Simulation summary

Crystal & Space group & System & Theory & Result \\
\hline
LaCuAg3Si2 & Amm2 & -3% biaxial strain in the (001) plane & PET-OMat-S (machine-learned potential) & E_strain 12.15 meV atom⁻¹; mean in-plane stress (negative in compression) -3.676 GPa \\
Mg2TaN3 & C2/c, no. 15 & +0.75% uniaxial deformation along [010] & MACE-MPA-0 (machine-learned potential) & E_strain 0.204 meV atom⁻¹; uniaxial stress (+ tensile, − compressive) 0.718 GPa \\